* LaPdSn2 in Cmcm: HSE06 hybrid DFT volume 25.1 Å³/atom
* La4Sc2O in I4/mmm: DFT-LDA volume 28.7 Å³/atom